Computed values

gaseous AsH2Cl, name: chloroarsine / binary-encounter-Bethe (BEB) theory on G0W0 levels//ωB97X-D3(BJ) (remark: not checked against measurements) / σ_ion (total, electron impact, 100 eV): 7.81 Å² / σ_ion (total, electron impact, 200 eV): 5.82 Å² / σ_ion (total, electron impact, 500 eV): 3.24 Å² / σ_ion (total, electron impact, 1000 eV): 1.92 Å²
gaseous ZnMeCl, name: chloro(methyl)zinc / binary-encounter-Bethe (BEB) theory on G0W0 levels//ωB97X-D3(BJ) (remark: not checked against measurements) / σ_ion (total, electron impact, 100 eV): 9.37 Å² / σ_ion (total, electron impact, 200 eV): 7.75 Å² / σ_ion (total, electron impact, 500 eV): 4.87 Å² / σ_ion (total, electron impact, 1000 eV): 3.08 Å²
gaseous CCl3O, name: trichloromethoxy radical / binary-encounter-Bethe (BEB) theory on G0W0 levels//ωB97X-D3(BJ) (remark: not checked against measurements) / σ_ion (total, electron impact, 100 eV): 12.5 Å² / σ_ion (total, electron impact, 200 eV): 9.96 Å² / σ_ion (total, electron impact, 500 eV): 5.85 Å² / σ_ion (total, electron impact, 1000 eV): 3.54 Å²
gaseous ScCl3(PMe3), name: trichloro(trimethylphosphine)scandium / binary-encounter-Bethe (BEB) theory on Hartree-Fock orbitals with an ωB97M-V threshold (remark: not checked against measurements) / σ_ion (total, electron impact, 100 eV): 23.0 Å² / σ_ion (total, electron impact, 200 eV): 17.9 Å² / σ_ion (total, electron impact, 500 eV): 10.4 Å² / σ_ion (total, electron impact, 1000 eV): 6.24 Å²
gaseous SnF2(OH), name: difluoro(hydroxo)tin / binary-encounter-Bethe (BEB) theory on G0W0 levels//ωB97X-D3(BJ) (remark: not checked against measurements) / σ_ion (total, electron impact, 100 eV): 7.71 Å² / σ_ion (total, electron impact, 200 eV): 6.69 Å² / σ_ion (total, electron impact, 500 eV): 4.23 Å² / σ_ion (total, electron impact, 1000 eV): 2.64 Å²
gaseous H3PO3, name: phosphonic acid / binary-encounter-Bethe (BEB) theory on G0W0 levels//ωB97X-D3(BJ) (remark: not checked against measurements) / σ_ion (total, electron impact, 100 eV): 8.42 Å² / σ_ion (total, electron impact, 200 eV): 7.16 Å² / σ_ion (total, electron impact, 500 eV): 4.44 Å² / σ_ion (total, electron impact, 1000 eV): 2.75 Å²
gaseous C2H, name: ethynyl radical / binary-encounter-Bethe (BEB) theory on G0W0 levels//ωB97X-D3(BJ) (remark: not checked against measurements) / σ_ion (total, electron impact, 100 eV): 4.00 Å² / σ_ion (total, electron impact, 200 eV): 3.16 Å² / σ_ion (total, electron impact, 500 eV): 1.85 Å² / σ_ion (total, electron impact, 1000 eV): 1.12 Å²
gaseous ScOCl, name: chlorooxoscandium / binary-encounter-Bethe (BEB) theory on G0W0 levels//ωB97X-D3(BJ) (remark: not checked against measurements) / σ_ion (total, electron impact, 100 eV): 9.21 Å² / σ_ion (total, electron impact, 200 eV): 7.39 Å² / σ_ion (total, electron impact, 500 eV): 4.39 Å² / σ_ion (total, electron impact, 1000 eV): 2.68 Å²
gaseous TaCl4(OMe), name: tetrachloro(methoxo)tantalum / binary-encounter-Bethe (BEB) theory on G0W0 levels//ωB97X-D3(BJ) (remark: not checked against measurements) / σ_ion (total, electron impact, 100 eV): 21.8 Å² / σ_ion (total, electron impact, 200 eV): 17.1 Å² / σ_ion (total, electron impact, 500 eV): 9.96 Å² / σ_ion (total, electron impact, 1000 eV): 6.01 Å²
gaseous B2(OH)4, name: tetrahydroxydiboron / binary-encounter-Bethe (BEB) theory on G0W0 levels//ωB97X-D3(BJ) (remark: not checked against measurements) / σ_ion (total, electron impact, 100 eV): 11.1 Å² / σ_ion (total, electron impact, 200 eV): 9.48 Å² / σ_ion (total, electron impact, 500 eV): 5.89 Å² / σ_ion (total, electron impact, 1000 eV): 3.65 Å²
gaseous SO2Br, name: bromodioxosulfur / binary-encounter-Bethe (BEB) theory on G0W0 levels//ωB97X-D3(BJ) (remark: not checked against measurements) / σ_ion (total, electron impact, 100 eV): 9.39 Å² / σ_ion (total, electron impact, 200 eV): 7.65 Å² / σ_ion (total, electron impact, 500 eV): 4.58 Å² / σ_ion (total, electron impact, 1000 eV): 2.80 Å²
gaseous Ge(CH2SiMe3)Cl3, name: trichloro(trimethylsilylmethyl)germane / binary-encounter-Bethe (BEB) theory on G0W0 levels//ωB97X-D3(BJ) (remark: not checked against measurements) / σ_ion (total, electron impact, 100 eV): 27.6 Å² / σ_ion (total, electron impact, 200 eV): 21.1 Å² / σ_ion (total, electron impact, 500 eV): 12.1 Å² / σ_ion (total, electron impact, 1000 eV): 7.21 Å²